Computed values

| Compound | System | Functional | Remark | non-dissociative adsorption energy (negative if bound) [eV] |
|---|---|---|---|---|
| pristine TiN(100) | bis(ethylcyclopentadienyl)ruthenium adsorbed on a full inhibitor layer of diethyl sulfide (bound by Et2S → C2H5S* + C2H5*; 2.2 per nm²), less one molecule per cell,, 1.78 nm² cell | r²SCAN+rVV10 | not checked against measurements | -1.18 |